1. Cu (copper), vacancy-mediated vanadium diffusion on the copper sublattice, path: the lowest for long-range travel: GGA-PBEsol (remark: this method missed its lab check) volume of migration, defined as +∂Em/∂p 1.6 Å³, rate of change of the diffusion barrier with equibiaxial tensile strain in the (111) plane, lowest value over orientations -25 meV/%, strain derivative of the migration barrier for biaxial strain in the (111) plane (tensile positive), maximum over orientations -18 meV/%, minimum strain derivative of the migration barrier over orientations, uniaxial stress along [100] (tensile strain positive) -65 meV/%, maximum strain derivative of the migration barrier over orientations, uniaxial stress along [100] (tensile strain positive) 36 meV/%
2. Si (elemental silicon), migration of the Al_Si–V_Si pair, path: the lowest for long-range travel, charge 0: DD-r2SCAN (remark: the same calculation in r2SCAN missed its lab check) volume of migration, defined as +∂Em/∂p 3.0 Å³, rate of change of the diffusion barrier with equibiaxial tensile strain in the (001) plane, lowest value over orientations -41 meV/%, strain derivative of the migration barrier for biaxial strain in the (001) plane (tensile positive), maximum over orientations -2 meV/%, minimum strain derivative of the migration barrier over orientations, uniaxial stress along [110] (tensile strain positive) -95 meV/%, maximum strain derivative of the migration barrier over orientations, uniaxial stress along [110] (tensile strain positive) 66 meV/%
3. 4H-carborundum (space group P63mc), migration of the copper interstitial, path: the lowest for long-range travel, charge +1: r²SCAN (remark: a rival form or path lies close; not checked against measurements) volume of migration, defined as +∂Em/∂p 1.9 Å³, rate of change of the diffusion barrier with equibiaxial tensile strain in the (001) plane -19 meV/%, minimum strain derivative of the migration barrier over orientations, uniaxial stress along [100] (tensile strain positive) -49 meV/%, maximum strain derivative of the migration barrier over orientations, uniaxial stress along [100] (tensile strain positive) 13 meV/%
4. GaAs (gallium monoarsenide), migration of the oxygen interstitial, path: the lowest for long-range travel, charge 0: GGA-PBEsol (remark: the same calculation in r2SCAN missed its lab check) volume of migration, defined as +∂Em/∂p 0.6 Å³, rate of change of the diffusion barrier with equibiaxial tensile strain in the (001) plane, lowest value over orientations -19 meV/%, strain derivative of the migration barrier for biaxial strain in the (001) plane (tensile positive), maximum over orientations 30 meV/%, minimum strain derivative of the migration barrier over orientations, uniaxial stress along [110] (tensile strain positive) -9 meV/%, maximum strain derivative of the migration barrier over orientations, uniaxial stress along [110] (tensile strain positive) 33 meV/%
5. α-cobalt metal, migration of the fluorine interstitial, path: the lowest for long-range travel: GGA-PBEsol (remark: a rival form or path lies close; the same calculation in RPBE missed its lab check) volume of migration, defined as +∂Em/∂p -0.1 Å³, rate of change of the diffusion barrier with equibiaxial tensile strain in the (001) plane 13 meV/%, minimum strain derivative of the migration barrier over orientations, uniaxial stress along [100] (tensile strain positive) -37 meV/%, maximum strain derivative of the migration barrier over orientations, uniaxial stress along [100] (tensile strain positive) 24 meV/%
6. zinc-blende InP (space group F-43m), O migration by the interstitial mechanism, path: the lowest for long-range travel, charge 0: GGA-PBEsol (remark: the same calculation in r2SCAN missed its lab check) volume of migration, defined as +∂Em/∂p -3.2 Å³, rate of change of the diffusion barrier with equibiaxial tensile strain in the (001) plane, lowest value over orientations -10 meV/%, strain derivative of the migration barrier for biaxial strain in the (001) plane (tensile positive), maximum over orientations 56 meV/%, minimum strain derivative of the migration barrier over orientations, uniaxial stress along [110] (tensile strain positive) -5 meV/%, maximum strain derivative of the migration barrier over orientations, uniaxial stress along [110] (tensile strain positive) 30 meV/%
7. MgO (space group Fm-3m), Na migration by the vacancy mechanism, path: the lowest for long-range travel, on Mg's site, paired with a vacancy of Mg, charge -3: r²SCAN (remark: the pair may not be bound; a rival form or path lies close; not checked against measurements) volume of migration, defined as +∂Em/∂p 3.8 Å³, rate of change of the diffusion barrier with equibiaxial tensile strain in the (001) plane, lowest value over orientations -152 meV/%, strain derivative of the migration barrier for biaxial strain in the (001) plane (tensile positive), maximum over orientations -6 meV/%, minimum strain derivative of the migration barrier over orientations, uniaxial stress along [110] (tensile strain positive) -166 meV/%, maximum strain derivative of the migration barrier over orientations, uniaxial stress along [110] (tensile strain positive) 22 meV/%
8. sinoite (disilicon dinitride oxide), migration of the ruthenium interstitial, path: the lowest for long-range travel along one line, charge +1: r²SCAN (remark: a rival form or path lies close; not checked against measurements) volume of migration, defined as +∂Em/∂p 6.4 Å³
9. Rh (elemental rhodium), migration of the Ga_Rh–V_Rh pair, path: the lowest for long-range travel: GGA-PBEsol (remark: this method missed its lab check) volume of migration, defined as +∂Em/∂p 2.1 Å³, rate of change of the diffusion barrier with equibiaxial tensile strain in the (111) plane, lowest value over orientations -76 meV/%, strain derivative of the migration barrier for biaxial strain in the (111) plane (tensile positive), maximum over orientations -33 meV/%, minimum strain derivative of the migration barrier over orientations, uniaxial stress along [100] (tensile strain positive) -112 meV/%, maximum strain derivative of the migration barrier over orientations, uniaxial stress along [100] (tensile strain positive) 33 meV/%
10. Nb (columbium), migration of the boron interstitial, path: the lowest for long-range travel: r²SCAN (remark: an unconfirmed saddle; the same calculation in PBEsol missed its lab check) volume of migration, defined as +∂Em/∂p 0.3 Å³, rate of change of the diffusion barrier with equibiaxial tensile strain in the (110) plane, lowest value over orientations -48 meV/%, strain derivative of the migration barrier for biaxial strain in the (110) plane (tensile positive), maximum over orientations 91 meV/%, minimum strain derivative of the migration barrier over orientations, uniaxial stress along [100] (tensile strain positive) -50 meV/%, maximum strain derivative of the migration barrier over orientations, uniaxial stress along [100] (tensile strain positive) 97 meV/%
11. theta-aluminum(III) oxide, migration of the Ga_Al–V_Al pair, path: the lowest for long-range travel along one line, charge -3: GGA-PBEsol (remark: a rival form or path lies close; not checked against measurements) volume of migration, defined as +∂Em/∂p -1.6 Å³, rate of change of the diffusion barrier with equibiaxial tensile strain in the (001) plane -28 meV/%, change in migration barrier per unit tensile strain, uniaxial stress along [100] 48 meV/%
12. cubic diindium trioxide, migration of the Ga_In–V_In pair, path: the lowest for long-range travel, charge -3: r²SCAN (remark: a rival form or path lies close; not checked against measurements) volume of migration, defined as +∂Em/∂p -0.2 Å³, rate of change of the diffusion barrier with equibiaxial tensile strain in the (001) plane, lowest value over orientations -127 meV/%, strain derivative of the migration barrier for biaxial strain in the (001) plane (tensile positive), maximum over orientations 133 meV/%, minimum strain derivative of the migration barrier over orientations, uniaxial stress along [110] (tensile strain positive) -84 meV/%, maximum strain derivative of the migration barrier over orientations, uniaxial stress along [110] (tensile strain positive) 97 meV/%
13. Mo (molybdenum), migration of the Ga_Mo–V_Mo pair, path: the lowest for long-range travel: GGA-PBEsol (remark: this method missed its lab check) volume of migration, defined as +∂Em/∂p -0.3 Å³, rate of change of the diffusion barrier with equibiaxial tensile strain in the (110) plane, lowest value over orientations -46 meV/%, strain derivative of the migration barrier for biaxial strain in the (110) plane (tensile positive), maximum over orientations 54 meV/%, minimum strain derivative of the migration barrier over orientations, uniaxial stress along [100] (tensile strain positive) -18 meV/%, maximum strain derivative of the migration barrier over orientations, uniaxial stress along [100] (tensile strain positive) 14 meV/%
14. monoclinic hafnium(IV) oxide (space group P21/c), migration of the hydrogen interstitial, path: the lowest for long-range travel within one plane, charge +1: r²SCAN (remark: a rival form or path lies close; not checked against measurements) volume of migration, defined as +∂Em/∂p 1.2 Å³, rate of change of the diffusion barrier with equibiaxial tensile strain in the (001) plane -3 meV/%, change in migration barrier per unit tensile strain, uniaxial stress along [100] 4 meV/%
15. monoclinic ZrO2 (space group P21/c), Mn migration by the interstitial mechanism, path: the lowest for long-range travel along one line, charge +3: r²SCAN (remark: a rival form or path lies close; not checked against measurements) volume of migration, defined as +∂Em/∂p 7.4 Å³
16. C (carbon) (space group Fd-3m), migration of the B_C–V_C pair, path: the lowest for long-range travel, charge -1: r²SCAN (remark: this method missed its lab check) volume of migration, defined as +∂Em/∂p -0.4 Å³, rate of change of the diffusion barrier with equibiaxial tensile strain in the (001) plane, lowest value over orientations 2 meV/%, strain derivative of the migration barrier for biaxial strain in the (001) plane (tensile positive), maximum over orientations 56 meV/%, minimum strain derivative of the migration barrier over orientations, uniaxial stress along [110] (tensile strain positive) -145 meV/%, maximum strain derivative of the migration barrier over orientations, uniaxial stress along [110] (tensile strain positive) 200 meV/%
17. low quartz (silicon(IV) oxide), migration of the boron interstitial, path: the lowest for long-range travel along one line, charge +3: GGA-PBEsol (remark: a rival form or path lies close; not checked against measurements) volume of migration, defined as +∂Em/∂p -7.1 Å³, rate of change of the diffusion barrier with equibiaxial tensile strain in the (001) plane 36 meV/%, minimum strain derivative of the migration barrier over orientations, uniaxial stress along [100] (tensile strain positive) 0 meV/%, maximum strain derivative of the migration barrier over orientations, uniaxial stress along [100] (tensile strain positive) 27 meV/%
18. InGaZnO4 (indium gallium zinc oxide) (space group P2/m), migration of the arsenic interstitial, with its cations ordered, path: the lowest for long-range travel along one line, charge +3: r²SCAN (remark: a rival form or path lies close; not checked against measurements) volume of migration, defined as +∂Em/∂p 0.4 Å³, rate of change of the diffusion barrier with equibiaxial tensile strain in the (001) plane -159 meV/%, change in migration barrier per unit tensile strain, uniaxial stress along [100] -65 meV/%
19. wurtzite GaN (space group P63mc), B migration by the interstitial mechanism, path: the lowest for long-range travel within one plane, charge +3: GGA-PBEsol (remark: a rival form or path lies close; not checked against measurements) volume of migration, defined as +∂Em/∂p 1.4 Å³, rate of change of the diffusion barrier with equibiaxial tensile strain in the (001) plane -59 meV/%, minimum strain derivative of the migration barrier over orientations, uniaxial stress along [100] (tensile strain positive) -58 meV/%, maximum strain derivative of the migration barrier over orientations, uniaxial stress along [100] (tensile strain positive) 28 meV/%
20. Ir (iridium), migration of the Cr_Ir–V_Ir pair, path: the lowest for long-range travel: r²SCAN (remark: a rival form or path lies close; the same calculation in PBEsol missed its lab check) volume of migration, defined as +∂Em/∂p 2.9 Å³, rate of change of the diffusion barrier with equibiaxial tensile strain in the (111) plane, lowest value over orientations -164 meV/%, strain derivative of the migration barrier for biaxial strain in the (111) plane (tensile positive), maximum over orientations -68 meV/%, minimum strain derivative of the migration barrier over orientations, uniaxial stress along [100] (tensile strain positive) -155 meV/%, maximum strain derivative of the migration barrier over orientations, uniaxial stress along [100] (tensile strain positive) 33 meV/%
21. ordered Hf0.5Zr0.5O2 (space group Pc), migration of the hydrogen interstitial, an ordered alloy, path: the lowest for long-range travel along one line, charge -1: GGA-PBEsol (remark: a rival form or path lies close; not checked against measurements) volume of migration, defined as +∂Em/∂p -1.9 Å³, rate of change of the diffusion barrier with equibiaxial tensile strain in the (001) plane 95 meV/%, change in migration barrier per unit tensile strain, uniaxial stress along [100] -19 meV/%
22. W (wolfram), migration of the Zn_W–V_W pair, path: the lowest for long-range travel: GGA-PBEsol (remark: this method missed its lab check) volume of migration, defined as +∂Em/∂p 0.9 Å³, rate of change of the diffusion barrier with equibiaxial tensile strain in the (110) plane, lowest value over orientations -73 meV/%, strain derivative of the migration barrier for biaxial strain in the (110) plane (tensile positive), maximum over orientations 39 meV/%, minimum strain derivative of the migration barrier over orientations, uniaxial stress along [100] (tensile strain positive) -10 meV/%, maximum strain derivative of the migration barrier over orientations, uniaxial stress along [100] (tensile strain positive) -3 meV/%
23. quartz-type germanium(IV) oxide, migration of the arsenic interstitial, path: the lowest for long-range travel along one line, charge +3: HSE (remark: a rival form or path lies close; not checked against measurements) volume of migration, defined as +∂Em/∂p -3.5 Å³, rate of change of the diffusion barrier with equibiaxial tensile strain in the (001) plane 11 meV/%, minimum strain derivative of the migration barrier over orientations, uniaxial stress along [100] (tensile strain positive) -10 meV/%, maximum strain derivative of the migration barrier over orientations, uniaxial stress along [100] (tensile strain positive) 30 meV/%
24. diamond-cubic Ge (space group Fd-3m), Se migration by the vacancy mechanism, path: the lowest for long-range travel, on Ge's site, paired with a vacancy of Ge, charge -2: HSE (remark: the same calculation in r2SCAN missed its lab check) volume of migration, defined as +∂Em/∂p -3.1 Å³, rate of change of the diffusion barrier with equibiaxial tensile strain in the (001) plane, lowest value over orientations 11 meV/%, strain derivative of the migration barrier for biaxial strain in the (001) plane (tensile positive), maximum over orientations 28 meV/%, minimum strain derivative of the migration barrier over orientations, uniaxial stress along [110] (tensile strain positive) -21 meV/%, maximum strain derivative of the migration barrier over orientations, uniaxial stress along [110] (tensile strain positive) 36 meV/%
25. cubic Y2O3 (space group Ia-3), Ti migration by the vacancy mechanism, path: the lowest for long-range travel, on Y's site, paired with a vacancy of Y, charge -2: HSE (remark: a rival form or path lies close; not checked against measurements) volume of migration, defined as +∂Em/∂p 5.3 Å³, rate of change of the diffusion barrier with equibiaxial tensile strain in the (001) plane, lowest value over orientations -243 meV/%, strain derivative of the migration barrier for biaxial strain in the (001) plane (tensile positive), maximum over orientations 120 meV/%, minimum strain derivative of the migration barrier over orientations, uniaxial stress along [110] (tensile strain positive) -161 meV/%, maximum strain derivative of the migration barrier over orientations, uniaxial stress along [110] (tensile strain positive) 67 meV/%
26. hexagonal La2O3 (space group P-3m1), Si migration by the interstitial mechanism, path: the lowest for long-range travel within one plane, charge 0: r²SCAN (remark: a rival form or path lies close; not checked against measurements) volume of migration, defined as +∂Em/∂p 2.6 Å³, rate of change of the diffusion barrier with equibiaxial tensile strain in the (001) plane 46 meV/%, minimum strain derivative of the migration barrier over orientations, uniaxial stress along [100] (tensile strain positive) -21 meV/%, maximum strain derivative of the migration barrier over orientations, uniaxial stress along [100] (tensile strain positive) 67 meV/%
27. HfSiO4 (hafnium(IV) silicate) (space group I41/amd), migration of the Cl_O–V_O pair, path: the lowest for long-range travel, charge +3: GGA-PBEsol (remark: a rival form or path lies close; not checked against measurements) volume of migration, defined as +∂Em/∂p 2.6 Å³, rate of change of the diffusion barrier with equibiaxial tensile strain in the (001) plane -13 meV/%, minimum strain derivative of the migration barrier over orientations, uniaxial stress along [100] (tensile strain positive) -140 meV/%, maximum strain derivative of the migration barrier over orientations, uniaxial stress along [100] (tensile strain positive) 128 meV/%
28. wurtzite AlN (space group P63mc), Au migration by the interstitial mechanism, path: the lowest for long-range travel within one plane, charge -1: r²SCAN (remark: a rival form or path lies close; not checked against measurements) volume of migration, defined as +∂Em/∂p 2.7 Å³, rate of change of the diffusion barrier with equibiaxial tensile strain in the (001) plane -34 meV/%, minimum strain derivative of the migration barrier over orientations, uniaxial stress along [100] (tensile strain positive) -35 meV/%, maximum strain derivative of the migration barrier over orientations, uniaxial stress along [100] (tensile strain positive) 24 meV/%